Computed values

Task: estimate the r2SCAN result for rhombohedral As4 Ga4 In1 Sb1 (R3m).
Answer: atomic volume 25 A^3/atom

Q: What does B3LYP give for tetragonal Al5 As2 P2 Sb1 (I-4m2)?
A: The theoretical VBM–CBM gap is 2.2 eV.

Task: estimate the WC result for cubic Mg1 Se4 Zn3 (P-43m).
Answer: lowest ω<sub>opt</sub>(Γ) (< 0 if imaginary) 61.63 cm⁻¹

Q: What does r2SCAN give for Ba2La4S5O3 (Cm)?
A: The hole effective mass (harmonic mean over directions) is 1.517 m_0 and the max. Γ phonon freq. (computed cell) is 408.4 cm⁻¹.

Q: What does r2SCAN+rVV10 give for orthorhombic In1 Zn2 (Pmmn) (remark: doubtful: it includes the strain energy of another functional's geometry)?
A: The enthalpy of formation is 0.1 eV atom⁻¹.

Task: estimate the optB86b-vdW result for trigonal Al1 Mg2 Y3 (P-3m1).
Answer: average DOS within approximately ±0.2 eV of the Fermi level 0.981 states/eV per atom

Q: What does optB88-vdW give for tetragonal Ag1 Hf1 Ti1 (P4/nmm)?
A: The average DOS within approximately ±0.2 eV of the Fermi level is 0.527 states/eV per atom.

Task: estimate the revTPSS result for rhombohedral Ba1 Ga2 Ni1 (R-3m).
Answer: average DOS within approximately ±0.2 eV of the Fermi level 0.758 states/eV per atom and mean Fermi velocity ⟨v<sub>F</sub>⟩ 4.301 10⁵ m/s

Task: estimate the HSE06 result for monoclinic Cs1 H2 N1 (P2<sub>1</sub>/m).
Answer: theoretical direct gap E<sub>g</sub>,dir 3.341 eV

Q: What does r2SCAN give for cubic Ca1 La1 Pd1 Zn1 (F-43m)?
A: The electrical resistivity at 300 K is 31 μΩ·cm.

Q: What does HSE06 give for D022 VNi<sub>3</sub> (I4/mmm) ([001] axis strained uniaxially by -0.8%)?
A: The theoretical VBM–CBM gap is 0.0 eV.

Q: What does optPBE-vdW give for trigonal Cd1 Cl6 K1 Sb1 (P312) (-2% (0001) biaxial strain)?
A: The theoretical direct gap E<sub>g</sub>,dir is 3.424 eV.